AgGaSSe (space group C2), C2 order; AM05 (remark: doubtful: it includes the strain energy of another functional's geometry); ΔE relative to the I212121 configuration 2.779 meV/atom